tetragonal ordered ZnS₀.₂₅Te₀.₇₅(100) slab in I-42m, no. 121, d_slab = 8.8 Å by DFT (r2SCAN) → VBM depth below vacuum 4.80 eV
trigonal BiCsNa₂(0001) slab in P-3m1, no. 164, d_slab = 11.4 Å by DFT (LDA) → VBM depth below vacuum 1.83 eV
rhombohedral BrHSZr in R3m, no. 160, 2D sheet, 1-layer-thick film by vdW-DF3-opt1 (remark: doubtful) → VBM depth below vacuum 6.85 eV
S₃SeSnTi, neutral Sn-on-Ti antisite (next to 4 S and 2 Se) in a sheet, calculated in a cell of 36 atoms by GAM (remark: doubtful) → VBM depth below vacuum 6.07 eV
BiInSb2Te6, sheet by DFT (LDA) (remark: doubtful) → VBM depth below vacuum 5.28 eV
orthorhombic CuInS₂(010) slab in Pnma, no. 62, d_slab = 9.5 Å by hybrid DFT (HSE06) → VBM depth below vacuum 5.85 eV; vs measured: CuInS2 (I-42d): ionisation energy = 5.05 eV
orthorhombic Ba₄BiI₅(100) slab in Immm, no. 71, d_slab = 5.2 Å by BEEF-vdW → VBM depth below vacuum 3.97 eV
AgRbS₃, (001)-cut slab, about 10 Å thick, orientation given in the ordered crystal's axes, with oxygen in place of the outermost sulfur by DFT-PBEsol → VBM depth below vacuum 4.07 eV
monoclinic GaIn₃Se₂Te₂ in Pm, no. 6, 2D sheet, 1-layer-thick film by MVS (remark: doubtful) → VBM depth below vacuum 6.19 eV
monoclinic NiO₆V₂(001) slab in C2/c, no. 15, d_slab = 8.0 Å by mBEEF → VBM depth below vacuum 8.41 eV
orthorhombic H₂KMnO₅P(100) slab in Pmn2₁, no. 31, d_slab = 11.3 Å by hybrid DFT (HSE06) (remark: not the ground state) → VBM depth below vacuum 5.81 eV
monoclinic AsGa₂InSb₂(010) slab in Cm, no. 8, d_slab = 8.6 Å by DFT-PBEsol → VBM depth below vacuum 4.67 eV